First-principles data

formula	space group	system	method	remark	result	observed
Mg3Y2Cu	R-3m, rhombohedral	Cu-site Fe (Fe_{Cu}), 1 in 4	WC	-	N(E) within ~0.4 eV of E_F 1.050 states/eV per atom; spin polarization ratio near the Fermi energy -12.34 %; largest local magnetic moment (spin contribution) 2.823 μB	-
(001) Y2OS2 surface	P21/c, monoclinic	6.7 Å film	DFT (r2SCAN)	-	calculated direct gap E_g,dir 2.864 eV	-
RaBiO2I	Cmcm, orthorhombic	-	hybrid DFT (HSE06)	-	length of lattice vector a 6.206 Å; unit-cell parameter b 14.86 Å; c-axis lattice parameter 5.866 Å	-
BaPt2GeBi	P21/m, monoclinic	-	DFT-PBEsol	-	lowest zone-center optical phonon frequency (negative if imaginary) 35.20 cm-1	-
Ta3Ru4Al	R-3m, rhombohedral	Ta-site Mn (Mn_{Ta}) (8-fold site), 1 in 12	hybrid DFT (HSE06)	-	substitution energy -1.4 eV	-
(11-20) ZrNb2CrC4 surface	R3m, rhombohedral	7.9 Å film	DFT (r2SCAN)	doubtful	surface formation energy 3.0 J/m^2	-
C3NH5Br	P-1	sheet, 2 layers	rVV10	doubtful	harmonic mean of the directional hole effective masses 8.002 m0	-
TaNbRu	Fmm2, orthorhombic	-	vdW-DF3-opt2	-	cell volume per atom 16 Å³/atom	-
(111) Rb2RuI6 surface	Fm-3m, cubic	19.1 Å film	hybrid DFT (HSE06)	-	calculated electronic band gap 1.0 eV	-
cubic lanthanum(III) oxide	Ia-3, cubic	-	DFT (r2SCAN)	-	length of lattice vector a 11.37 Å	a = 11.329 Å (cubic, powder, 298 K, minority phase in V-Fe-Ti-Cr-La alloy, 3 at% La, XRD Rietveld refinement)
(0001) IrAl3 surface	P63/mmc, hexagonal	15.5 Å film	DFT-PBEsol	-	surface formation energy 1.6 J/m^2	-
(100) SrIrNiSb2 surface	P4/nmm, tetragonal	6.8 Å film	PBEsol+DMFT	-	max. long-lived d moment (PM state) 0.135 μB; largest instantaneous d-electron local moment 0.980 μB; quasiparticle mass renormalization 1.236	-
V2AgO6	P-1	(100) surface, 6.9 Å film	hybrid DFT (HSE06)	-	calculated electronic band gap 1.5 eV	-
ordered Ba0.25Ca0.75Se	P63/mmc, hexagonal	neutral Ca self-interstitial (Ca_{i}), 48-atom cell	DFT (LDA)	-	largest local magnetic moment (spin contribution) 0.000 μB	-
(111) Pd2P surface	Fm-3m, cubic	9.8 Å film	DFT-PBEsol	-	work function Φ 4.4 eV	-
Li2TeCl6	P-31m	sheet, 1 layer	r²SCAN+D3(BJ)	-	EA 4.3 eV	-